Calculated properties

Ti4MoCu3 (space group P4/mmm), on the lattice of Ti4MoRu3; DFT (PBEsol); mean nearest-neighbour distance: 2.649 Å; mean bond length between the Cu site and its 8 nearest neighbours: 2.661 Å
YScIn2N4 (space group P4mm), +1% biaxial strain parallel to (001); HISS; average volume per atom: 12.7 A^3/atom
SrCaCdAsP (space group Cmc21); r2SCAN meta-GGA; direction-averaged hole mass mh (harmonic mean): 0.373 mₑ; highest Gamma-point phonon wavenumber of the calculated cell: 275.7 cm^-1
InGa3NP2As (space group Pmm2); HSE03; mixing energy relative to In4NP2As and Ga4NP2As in the Pmm2 structure: -27.52 meV atom⁻¹